Within r2SCAN meta-GGA, Os₂BaO₆ (space group P-31m) is found to have an atomic volume of 15.2 Å³/atom. Within r2SCAN meta-GGA, Fe4CoBe20Al5 (space group I-4) is found to have an atomic volume of 9.0 Å³/atom. Within r2SCAN meta-GGA, WRu₂O₆ (space group P-42₁m) (NSP calculation) is found to have an atomic volume of 10.7 Å³/atom. Re₂LaKO₆ (space group Cmmm) was studied in HSE06 hybrid DFT, where its atomic volume equals 12.5 Å³/atom. GaMn₃ (space group Pm-3m) was studied in r2SCAN meta-GGA, where its atomic volume equals 14.2 Å³/atom. Zn₂Mg₂SiN₄ (space group Cmcm) was studied in r2SCAN meta-GGA, where its atomic volume equals 10.9 Å³/atom. Within r2SCAN meta-GGA, Mn₃CuNd₄P₃O₄Te (space group P4/nmm) is found to have an atomic volume of 18.1 Å³/atom. BaC (space group C2/m) (NSP calculation) was studied in r2SCAN meta-GGA, where its atomic volume equals 34.7 Å³/atom.